Pb₃Si₂ (R-3m, #166); DFT-r2SCAN; lowest q = 0 optical phonon frequency ν_opt (minus sign if imaginary) 17.72 cm-1
CaCu₄P₂ (R-3m, #166); DFT-r2SCAN; lowest q = 0 optical phonon frequency ν_opt (minus sign if imaginary) 79.09 cm-1
BiIn₄NP₂ (P3m1, #156); DFT-r2SCAN; lowest q = 0 optical phonon frequency ν_opt (minus sign if imaginary) 22.76 cm-1
Gd₂In₃La (P4/mmm, #123); PET-OMat-S (machine-learned potential) (remark: doubtful: it relaxed to a cell whose proportions differ from the given one's by over 8%); lowest q = 0 optical phonon frequency ν_opt (minus sign if imaginary) 54.15 cm-1
chalcopyrite ZnSnP2 (I-42d), +1.6% uniaxial strain along [001], other dimensions held; DFT (LDA); lowest q = 0 optical phonon frequency ν_opt (minus sign if imaginary) 84.53 cm-1
laitakarite (Bi₄Se₃) (R-3m, #166), +2% isotropic strain within the (0001) plane; rVV10; lowest q = 0 optical phonon frequency ν_opt (minus sign if imaginary) 25.02 cm-1
LaSr₄ (R-3m, #166); DFT-HSE06; lowest q = 0 optical phonon frequency ν_opt (minus sign if imaginary) 62.55 cm-1
Mo2IrRh (P4/mmm), +2.4% biaxial strain in the (001) plane, other dimensions held; DFT-PBEsol; lowest q = 0 optical phonon frequency ν_opt (minus sign if imaginary) 106.7 cm-1
Pd3Si2 (R-3m), +2.4% biaxial strain in the (0001) plane; MACE-MPA-0 (machine-learned potential); lowest q = 0 optical phonon frequency ν_opt (minus sign if imaginary) 53.08 cm-1
rock-salt HfN (Fm-3m, #225), +3.6% shear deformation between [110] and [001]; DFT-r2SCAN; lowest q = 0 optical phonon frequency ν_opt (minus sign if imaginary) 486.4 cm-1; electron-phonon coupling constant λ 0.946; electron mean free path at 300 K 4.411 nm
Al₃As₂InP₂ (P-4m2, #115), +1% strain applied along the [110] axis; DFT-r2SCAN; lowest q = 0 optical phonon frequency ν_opt (minus sign if imaginary) 64.44 cm-1; directionally averaged lattice thermal conductivity κ_L at 300 K 21.60 W/m·K; κ_L (⊥ c, 300 K) 25.94 W/m·K; c-axis lattice thermal conductivity at 300 K 12.93 W/m·K; lattice thermal conductivity (κ_xx + κ_yy + κ_zz)/3 at 300 K with one isotope per element 21.63 W/m·K
Pt₃Y₂Zn (R-3m, #166); HISS; lowest q = 0 optical phonon frequency ν_opt (minus sign if imaginary) 54.31 cm-1
Ag₂F₅Sc (Immm, #71), using the Ag₂AlF₅ cell parameters; DFT-PBEsol; lowest q = 0 optical phonon frequency ν_opt (minus sign if imaginary) -163.6 cm-1; mean high-frequency relative permittivity 3.323; static refractive index n(0) averaged over directions 1.823
rhombohedral Se (R-3, #148), pressure: 4 GPa; rVV10; lowest q = 0 optical phonon frequency ν_opt (minus sign if imaginary) 95.00 cm-1
Cd2HgZnTe4 (P3m1), +2.25% shear strain between [0001] and [11-20]; Stillinger-Weber (force field); lowest q = 0 optical phonon frequency ν_opt (minus sign if imaginary) 31.22 cm-1
Ba2CaTe3 (P-3m1); DFT-r2SCAN; lowest q = 0 optical phonon frequency ν_opt (minus sign if imaginary) 55.84 cm-1; directionally averaged lattice thermal conductivity κ_L at 300 K 3.374 W/m·K; κ_L (⊥ c, 300 K) 3.212 W/m·K; c-axis lattice thermal conductivity at 300 K 3.698 W/m·K; lattice thermal conductivity (κ_xx + κ_yy + κ_zz)/3 at 300 K with one isotope per element 3.437 W/m·K
Al₃InN₄ (R3m, #160); DFT-PBEsol; lowest q = 0 optical phonon frequency ν_opt (minus sign if imaginary) 89.57 cm-1; directionally averaged lattice thermal conductivity κ_L at 300 K 77.17 W/m·K; κ_L (⊥ c, 300 K) 102.8 W/m·K; lattice thermal conductivity (κ_xx + κ_yy + κ_zz)/3 at 300 K with one isotope per element 77.56 W/m·K
L12 GaPt₃ (Pm-3m, #221); PET-MAD-S 1.6 (machine-learned potential); lowest q = 0 optical phonon frequency ν_opt (minus sign if imaginary) 96.15 cm-1
F₄O₂Rb₂W (C2/m, #12), using the K₂WO₂F₄ cell parameters; DFT-r2SCAN; lowest q = 0 optical phonon frequency ν_opt (minus sign if imaginary) 76.82 cm-1; mean high-frequency relative permittivity 2.674; static refractive index n(0) averaged over directions 1.635
V5Ni (Cmmm), at 4.5 GPa; PET-OMat-S (machine-learned potential); lowest q = 0 optical phonon frequency ν_opt (minus sign if imaginary) 148.1 cm-1
FeLu₃Sb (P4/mmm, #123), using the La₃FeSb cell parameters; DFT-r2SCAN; lowest q = 0 optical phonon frequency ν_opt (minus sign if imaginary) -32.08 cm-1
LaSb₂Se₂Y₃ (Pm, #6), -1.5% isotropic strain within the (100) plane; DFT-PBEsol; lowest q = 0 optical phonon frequency ν_opt (minus sign if imaginary) 63.04 cm-1
TaPd5 (Cmmm), +2.4% biaxial strain in the (010) plane; DFT-HSE06; lowest q = 0 optical phonon frequency ν_opt (minus sign if imaginary) 75.74 cm-1
InSb, +3.6% strain applied along the [110] axis; DFT (LDA); lowest q = 0 optical phonon frequency ν_opt (minus sign if imaginary) 171.8 cm-1